DFT results

At the DFT-r2SCAN level, orthorhombic Sc₃Pd₂Si₃ (No. 63) shows an unscreened Drude ħω_p of 2.61 eV, a minimum unscreened ħω_p over polarizations of 1.63 eV, a lowest plasmon excitation energy of 16.34 eV, a fraction of incident sunlight absorbed by an opaque specimen of 49 %, a daylight transmittance of a 10 nm film of 27 % and a width of the energy range where the principal components of Re ε differ in sign of 0.00 eV.